Calculated properties

| compound | system | functional | remark | result |
|---|---|---|---|---|
| amorphous In-Ga-Zn-O (In:Ga:Zn = 1:1:4) | In atom (bonded to 6 O; to 5 O without the defect; 2.84 Å from the defect) at an O vacancy (charge +2; the missing O was bonded to 2 In and 2 Zn; nearest metals Zn at 2.2 Å, Zn at 2.2 Å, Ga at 2.7 Å, In at 2.8 Å and In at 2.9 Å) | r2SCAN | such values missed their lab check, which had only other elements; a learned potential made the glass | C_Q(¹¹⁵In) 283 MHz; asymmetry η_Q of the quadrupole coupling tensor 0.88 |
| amorphous In-Ga-Zn oxide (In:Ga:Zn = 2:1:1) | In atom (with a share of the trapped electrons; neighbours O at 2.11, 2.13, 2.26, 2.42 and 2.47 Å; nearest metal In at 2.79 Å; 2.28 Å from the defect) at an O vacancy holding one H (charge -1; as H on metal; the missing O was bonded to 3 In and 1 Zn; nearest metals In at 1.8 Å, In at 2.1 Å, Zn at 2.2 Å, In at 2.3 Å and Ga at 3.2 Å) | LAK on r²SCAN geometries | such values missed their lab check, which had only other elements; a learned potential made the glass; it may ionize in a larger cell; metals trap two of the electrons, and in HSE06 such forms are almost never as stable as charge +1 | C_Q(¹¹⁵In) -351 MHz; asymmetry η_Q of the quadrupole coupling tensor 0.78 |
| amorphous In2O3 | In atom (bonded to 6 O; 3.12 Å from the defect) at an O vacancy (charge +2; the missing O was bonded to 3 In; nearest metals In at 2.2 Å, In at 2.3 Å, In at 2.4 Å, In at 3.1 Å and In at 3.2 Å) | LAK on r²SCAN geometries | such values missed their lab check, which had only other elements; a learned potential made the glass | C_Q(¹¹⁵In) -73 MHz |
| amorphous In-Ga-Zn-O (In:Ga:Zn = 3:1:1) | In atom (bonded to 6 O; 3.85 Å from the defect) at interstitial H (charge -1; as H on metal; nearest metals In at 1.8 Å, In at 2.2 Å, In at 2.8 Å, Ga at 3.6 Å and In at 3.6 Å) | LAK on r²SCAN geometries | such values missed their lab check, which had only other elements; a learned potential made the glass; the structure isn't a minimum in HSE06; usually not the lowest form at this charge; includes a lasting rearrangement of the glass | C_Q(¹¹⁵In) 135 MHz |
| amorphous In-Ga-Zn-O (In:Ga:Zn = 1:4:1) | In atom (bonded to 6 O; 3.66 Å from the defect) at an O vacancy holding one H (charge -1; as H on metal; the missing O was bonded to 2 Ga and 1 Zn; nearest metals Ga at 1.5 Å, Ga at 1.5 Å, Zn at 2.1 Å, Zn at 3.5 Å and Zn at 3.6 Å) | LAK on r²SCAN geometries | such values missed their lab check, which had only other elements; a learned potential made the glass; metals trap two of the electrons, and in HSE06 such forms are almost never as stable as charge +1 | C_Q(¹¹⁵In) 91 MHz |
| amorphous In-Zn oxide (In:Zn = 5:1) | In atom (bonded to 6 O; 3.72 Å from the defect) at interstitial H (charge -1; as H on metal; nearest metals In at 1.7 Å, In at 1.8 Å, In at 2.7 Å, Zn at 3.4 Å and Zn at 3.6 Å) | LAK on r²SCAN geometries | such values missed their lab check, which had only other elements; a learned potential made the glass; usually not the lowest form at this charge | C_Q(¹¹⁵In) -171 MHz |
| amorphous In-Ga-O with In:Ga = 2:1 | In atom (bonded to 5 O at 2.03 to 2.31 Å), quenched sample no. 6, free of defects | HSE06 on r²SCAN geometries | such values missed their lab check, which had only other elements; a learned potential made the glass | C_Q(¹¹⁵In) -324 MHz |
| amorphous In-Ga-Zn-O (In:Ga:Zn = 3:2:1) | In atom (bonded to 6 O; 3.96 Å from the defect) at an O vacancy with two H 2.1 and 4.1 Å away (charge +2; as one H on metal and a hydroxyl; the missing O was bonded to 1 In and 2 Ga; the metals nearest to the vacant site are Ga at 2.4 Å, In at 2.5 Å, Ga at 2.6 Å, In at 3.2 Å and In at 3.3 Å) | HSE06 on r²SCAN geometries | such values missed their lab check, which had only other elements; a learned potential made the glass | C_Q(¹¹⁵In) 140 MHz |
| amorphous In-Ga-Zn oxide (In:Ga:Zn = 10:1:1) | In atom (bonded to 6 O; 3.49 Å from the defect) at an O vacancy holding two H (charge +2; as one H on metal and a hydroxyl; the missing O was bonded to 2 Ga and 1 Zn; nearest metals Ga at 1.8 Å, Zn at 1.9 Å, Ga at 2.8 Å, Ga at 3.2 Å and In at 3.5 Å) | r2SCAN | such values missed their lab check, which had only other elements; a learned potential made the glass | C_Q(¹¹⁵In) -256 MHz; asymmetry η_Q of the quadrupole coupling tensor 0.68 |
| amorphous In-Ga-Zn-O (In:Ga:Zn = 2:1:3) | In atom (bonded to 5 O at 2.09 to 2.22 Å), quenched sample no. 6, free of defects | r2SCAN | such values missed their lab check, which had only other elements; a learned potential made the glass; the sign means little, as η is near 1 | C_Q(¹¹⁵In) 224 MHz; asymmetry η_Q of the quadrupole coupling tensor 0.91 |
| amorphous In-Ga-O with In:Ga = 1:1 | In atom (bonded to 5 O; 3.62 Å from the defect) at interstitial H (charge +1; as a hydroxyl; nearest metals Ga at 2.5 Å, In at 2.6 Å, Ga at 2.6 Å, Ga at 2.7 Å and In at 2.8 Å) | HSE06 on r²SCAN geometries | such values missed their lab check, which had only other elements; a learned potential made the glass; includes a lasting rearrangement of the glass | C_Q(¹¹⁵In) 183 MHz |
| amorphous In-Ga-Zn-O (In:Ga:Zn = 4:1:1) | In atom (bonded to 4 O; to 6 O without the defect; 2.99 Å from the defect) at interstitial H (charge -1; as a hydroxyl; nearest metals Zn at 2.5 Å, In at 2.5 Å, In at 2.7 Å, In at 2.8 Å and In at 3.0 Å) | HSE06 on r²SCAN geometries | such values missed their lab check, which had only other elements; a learned potential made the glass; metals trap two of the electrons, and in HSE06 such forms are almost never as stable as charge +1; includes a lasting rearrangement of the glass | C_Q(¹¹⁵In) -346 MHz |
| amorphous In-Ga-Zn-O (In:Ga:Zn = 4:2:3) | In atom (bonded to 6 O; 3.83 Å from the defect) at an O vacancy with one H 2.8 Å away (charge -1; as H on metal; the missing O was bonded to 3 In; the metals nearest to the vacant site are In at 1.9 Å, In at 2.0 Å, In at 2.5 Å, In at 3.1 Å and In at 3.2 Å) | HSE06 on r²SCAN geometries | such values missed their lab check, which had only other elements; a learned potential made the glass; metals trap two of the electrons, and in HSE06 such forms are almost never as stable as charge +1 | C_Q(¹¹⁵In) -300 MHz |
| amorphous In-Ga-Zn-O (In:Ga:Zn = 2:3:1) | In atom (bonded to 5 O; to 6 O without the defect; 2.45 Å from the defect) at an O vacancy holding one H (charge -1; as H on metal; the missing O was bonded to 1 In, 1 Ga and 2 Zn; nearest metals Zn at 1.8 Å, Zn at 1.9 Å, Ga at 2.1 Å, In at 2.4 Å and In at 3.4 Å) | LAK on r²SCAN geometries | such values missed their lab check, which had only other elements; a learned potential made the glass; metals trap two of the electrons, and in HSE06 such forms are almost never as stable as charge +1 | C_Q(¹¹⁵In) -346 MHz |
| amorphous In-Zn oxide (In:Zn = 1:2) | In atom (bonded to 5 O; 3.61 Å from the defect) at an O vacancy (charge +2; the missing O was bonded to 2 In and 2 Zn; nearest metals Zn at 2.2 Å, In at 2.5 Å, In at 2.6 Å, Zn at 2.7 Å and Zn at 3.1 Å) | r2SCAN | such values missed their lab check, which had only other elements; a learned potential made the glass | C_Q(¹¹⁵In) -77 MHz; asymmetry η_Q of the quadrupole coupling tensor 0.52 |
| amorphous In-Zn-O with In:Zn = 1:1 | In atom (bonded to 6 O; 3.60 Å from the defect) at an O vacancy (charge +2; the missing O was bonded to 2 In and 2 Zn; nearest metals In at 2.2 Å, Zn at 2.3 Å, Zn at 2.5 Å, In at 2.7 Å and Zn at 2.9 Å) | r2SCAN | such values missed their lab check, which had only other elements; a learned potential made the glass; includes a lasting rearrangement of the glass | C_Q(¹¹⁵In) -187 MHz; asymmetry η_Q of the quadrupole coupling tensor 0.78 |